We ran HISS on Cl on the O site (site 7 of 7) in calcium manganese pyrophosphate [#2] (site fraction 1/28) and found that its theoretical gap between the highest occupied and lowest unoccupied levels is 3.339 eV, its net magnetic moment of the simulation cell (spin only) is 19 μB and its largest local magnetic moment (spin contribution) is 4.487 μB.

When Y substituting for In (site 1 of 2) in gamma-InSe [R3m] (1 in 14) is calculated with r2SCAN+D3(BJ), the theoretical gap between the highest occupied and lowest unoccupied levels is 0.172 eV.

We ran DFT-HSE06 on Se on the N site (site 3 of 7) in Sc4Al3N7 [#160] (14.3% Se doping) and found that its theoretical gap between the highest occupied and lowest unoccupied levels is 0.000 eV.

When RbCaVCl6 [#149] is calculated with DFT-HSE06, the theoretical gap between the highest occupied and lowest unoccupied levels is 2.843 eV and the largest local magnetic moment (spin contribution) is 1.767 μB.

We ran DFT-HSE06 on B on the C site in Tl3CO3F [#176] (site fraction 1/4) and found that its theoretical gap between the highest occupied and lowest unoccupied levels is 0.000 eV.

We ran DFT-HSE06 on Ti on the Ta site (site 2 of 2) in TaNbP2 [#5] (11.1% Ti doping) and found that its theoretical gap between the highest occupied and lowest unoccupied levels is 0.000 eV.

We ran PBE0 on P substituting for S (site 1 of 3) in Ba2TeS4 [P21/m] (1 in 16) and found that its theoretical gap between the highest occupied and lowest unoccupied levels is 1.516 eV, its net magnetic moment of the simulation cell (spin only) is 1 μB and its largest local magnetic moment (spin contribution) is 0.359 μB.

We ran rVV10 on Bi on the Si site in InSiTe3 [#162] (16.7% Bi doping) and found that its theoretical gap between the highest occupied and lowest unoccupied levels is 0.000 eV.

When Sn substituting for Al (next to 3 As and 1 Sb) in In4Al3As4Sb3 [Cm] (1 in 9) is calculated with DFT (LDA), the theoretical gap between the highest occupied and lowest unoccupied levels is 0.000 eV.

We ran DD-PBE0 on Ti substituting for W (site 2 of 2) in monoclinic WO3 [P21/c] (1 in 8) and found that its theoretical gap between the highest occupied and lowest unoccupied levels is 1.988 eV, its net magnetic moment of the simulation cell (spin only) is 2 μB and its largest local magnetic moment (spin contribution) is 0.682 μB.

We ran DFT (LDA) on Co on the Au site (6-fold site) in Au2BrI [#67] (site fraction 1/16) and found that its theoretical gap between the highest occupied and lowest unoccupied levels is 0.125 eV.

When I on the Te site in Pb2SnSe2Te [#164] (site fraction 1/4) is calculated with DFT-PBEsol, the theoretical gap between the highest occupied and lowest unoccupied levels is 0.000 eV.

We ran DFT-r2SCAN on Te on the I site (next to 1 Bi, 4 I, 4 O and 4 Y) in a sheet of YBiO2I2 (site fraction 1/8) and found that its theoretical gap between the highest occupied and lowest unoccupied levels is 0.000 eV.

When Ta on the Pd site in pyrite-type palladium pernitride [#205] (site fraction 1/16) is calculated with optB88-vdW, the theoretical gap between the highest occupied and lowest unoccupied levels is 0.000 eV.

We ran DD-r2SCANH on Bi on the Ge site in HfTi2GeO8 [#25] (site fraction 1/4) and found that its theoretical gap between the highest occupied and lowest unoccupied levels is 1.577 eV, its net magnetic moment of the simulation cell (spin only) is 1 μB and its largest local magnetic moment (spin contribution) is 0.167 μB.

We ran DFT (LDA) on Al on the Ga site (next to 2 As and 2 Bi) in Ga4As3Bi [#5] (site fraction 1/24) and found that its theoretical gap between the highest occupied and lowest unoccupied levels is 0.000 eV.

When a neutral Sn vacancy in Ba2GaSnAs [P-1] (30-atom cell) is calculated with DFT-HSE06, the theoretical gap between the highest occupied and lowest unoccupied levels is 0.000 eV.

We ran DFT-PBEsol on a neutral Ge vacancy (next to 2 Si and 2 Sn) in Sn5Ge2Si5 [P1] (24-atom cell) and found that its theoretical gap between the highest occupied and lowest unoccupied levels is 0.000 eV.

When Re on the Co site in Mn2CoAl [#216] (site fraction 1/8) is calculated with B1WC (remark: doubtful), the theoretical gap between the highest occupied and lowest unoccupied levels is 0.000 eV, the net magnetic moment of the simulation cell (spin only) is 62 μB and the largest local magnetic moment (spin contribution) is 3.698 μB.

When a neutral P monovacancy (site 2 of 4) in In3Al3P4As2 [#156] (simulation box of 36 atoms) is calculated with r2SCAN+D3(BJ) (remark: doubtful: the moment doesn't fit the electron count, so bands are partly filled on this k-mesh), the theoretical gap between the highest occupied and lowest unoccupied levels is 0.000 eV.

We ran r2SCAN-L on a neutral S vacancy (site 4 of 4) in W3MoS4Se2Te2 [P3m1] (36-atom cell) and found that its theoretical gap between the highest occupied and lowest unoccupied levels is 0.023 eV.

When a neutral C monovacancy in CrHfCN [#8] (simulation box of 32 atoms) is calculated with HSEsol (remark: doubtful: the moment doesn't fit the electron count, so bands are partly filled on this k-mesh), the theoretical gap between the highest occupied and lowest unoccupied levels is 0.000 eV, the net magnetic moment of the simulation cell (spin only) is 1 μB and the largest local magnetic moment (spin contribution) is 3.104 μB.

When a neutral Sb monovacancy (site 4 of 4) in In6AlSb7 [#119] (simulation box of 28 atoms) is calculated with r2SCAN+D3(BJ), the theoretical gap between the highest occupied and lowest unoccupied levels is 0.000 eV.

When Si on the Ga site (site 3 of 3) in InGa3Se4 [#186] (site fraction 1/18) is calculated with HSE06+D3(BJ), the theoretical gap between the highest occupied and lowest unoccupied levels is 0.000 eV.